First-principles data

Calculations on interstitial C in Ta2N in P-31m (most stable site, C takes a site of N and pushes that atom out, C next to 6 Ta, host N displaced off the lattice sites) with DFT (r2SCAN) yield a Bader charge on C of -1.98 e and a Bader atomic volume of carbon of 10.6 Å³.
With PBEsol (partly with r2SCAN force constants) + T-matrix and Boltzmann transport, we obtain for interstitial P in bixbyite In2O3 in Ia-3 (charge +5, no free-carrier scattering, 1e20 defects/cm³) (remark: the same calculation in r2SCAN missed its lab check on dopants that give free carriers; the defect's scattering is probably a little low; rough, as an atom is too loosely held to be harmonic) a lattice thermal conductivity κL at 300 K with the defect modeled as a massless force-constant perturbation of 4.30 W m-1 K-1.
With LAK on r2SCAN geometries, we obtain for an O atom (bonded to 4 In; 3.19 Å from the defect) at an O vacancy holding one H (charge +1; as H on metal; the missing O was bonded to 3 In; nearest metals In at 2.2 Å, In at 2.5 Å, In at 2.6 Å, In at 2.8 Å and Ga at 3.0 Å) in a-In-Ga-O (cation ratio In:Ga = 3:1) (remark: such values missed their lab check; a learned potential made the glass) an oxygen-17 quadrupolar coupling C_Q of 2.68 MHz.
With r2SCAN+rVV10, we obtain for the etch step (*N)3SiF + FNO(g) → (*N)2SiF2 + *N(NO) (FNO breaking the Si-N back bond) on Si3N4 (amorphous, surface F: 4.3 nm⁻², surface NH: 4.3 nm⁻²) (at the Si that starts bonded to F at 1.58, N at 1.73, N at 1.77 and N at 1.80 Å, whose 1.77 Å bond breaks, 1.16 nm² cell) (remark: its edge-sharing tetrahedra may be unusually reactive; one patch of a glass that a learned potential made; one site of one small amorphous model; the surface is metastable, as it has a lower form) a newly formed Si–F bond distance in the product state of 1.57 Å and a length of the new N-N bond in the product of 1.36 Å.
Calculations on wurtzite AlN with 16.7% Ca and 16.7% Ti on the cation sublattice ((0001) film at -1% biaxial strain, one quasi-random Al32Ca8Ti8N48 cell, lowest unconstrained path found for polarization reversal in 48 formula units) with HSE06 on r2SCAN+rVV10 geometries (remark: not checked against measurements) yield a barrier height for polarization switching of 53.4 meV per formula unit.
With HSE06 on r2SCAN geometries, we obtain for an O atom (bonded to 2 In and 2 Zn; 3.81 Å from the defect) at an O vacancy holding one H (charge +1; as H on metal; the missing O was bonded to 1 In and 3 Zn; nearest metals Zn at 2.1 Å, Zn at 2.2 Å, Zn at 2.4 Å, In at 2.4 Å and Zn at 3.1 Å) in a-In-Zn-O (cation ratio In:Zn = 1:5) (remark: such values missed their lab check; a learned potential made the glass; the sign means little, as η is near 1) an oxygen-17 quadrupolar coupling C_Q of -2.31 MHz.
With DFT (r2SCAN), we obtain for interstitial boron atom at a 90° Shockley partial dislocation in germanium (Ge) in Fd-3m, No. 227 (Burgers vector 1/6⟨112⟩, line along ⟨110⟩, glide plane (111), core structure: glide set, with the double-period reconstruction, one defect per 16.1 Å of line) a shortest interatomic distance to B at the core in charge state -1 of 2.01 Å, a q_Löwdin(B) at the dislocation core, defect charge q = -1 of -0.38 e, a lowest-energy site to core center distance (q = -1) of 1.2 Å and a ΔV/V (Voronoi) of its most favorable site in the clean core (q = -1) of 2.2 %.
With hybrid DFT (HSE06), we obtain for B_Si-F_O in zircon-type hafnium silicate (charge -1, spin 1/2, about Cs symmetry, nucleus: O with 1 Si at 1.65 Å and 2 Hf at 2.10 to 2.11 Å, 2.66 Å from the atom with the most spin) (remark: this charge is never the stable one) a site-projected net spin of p character (PAW sphere) of 0.030 electrons.
With r2SCAN+rVV10, we obtain for a Si atom (in C3H9Si; bonded to 3 C, and to O of the surface) of reacted SiMe3Cl (split into C3H9Si (on O) and Cl (on Al)) on bare, unpassivated (1-102) surface of the α polymorph of Al2O3 (coverage 0.82 per nm²) (remark: other products may be lower) a minimum bond distance r_min(Si–C) of 1.85 Å, a longest Si–C bond length of 1.87 Å, a Si–O bond length to the surface of 1.70 Å and a height above the topmost non-hydrogen atom of the adsorbate-free surface of 1.9 Å.
With HSE06-D3(BJ)//r2SCAN+rVV10 with a CCSD(T) cluster correction, we obtain for the etch step (*Si)2(*SiH)Si(NH2) + HCl(g) → (*Si)2(*SiH)SiCl + NH3(g) (HCl replacing NH2) on NH2/H-terminated Si(100)-(2×1) (one of each per dimer, all NH2 on one side of the row) (1.18 nm² cell) (remark: r2SCAN+rVV10 missed its lab check on barriers; a higher saddle may lie on the way; a proton is already shared or passed in the adsorbed state; the saddle covers only a later part of the step) an activation barrier relative to the adsorbed reactants of 0.32 eV.
Calculations on C trapped at a vacancy in Ta in P42/mnm (the lowest of the inequivalent Ta sites, C next to 7 Ta, host Ta displaced off the lattice sites, including the vacancy's formation, C taken from CH4 with release of H2) with PBEsol on rescaled r2SCAN geometries (remark: not checked against measurements) yield a heat of solution without zero-point correction of 3.24 eV and a ΔE_sol (with r2SCAN ZPE correction) of 2.68 eV.
With r2SCAN ΔSCF on r2SCAN+rVV10 geometries, we obtain for a W atom (in F4W; bonded to 4 F, and to N and 2 Ti of the surface) of the adsorbed product of the step WF5* → WF4* + F* (earlier: WF6 dissociates at its bond to F) on bare TiN(100) (coverage 0.86 per nm²) (remark: its lab check passed, but had no case like this; its calibration, in a metal, may not carry over; the product may have lower forms; less sure for a transition metal in a compound) a W 4f7/2 core-level binding energy (CLBE, Fermi-level reference, aligned to one measured peak) of 32.19 eV.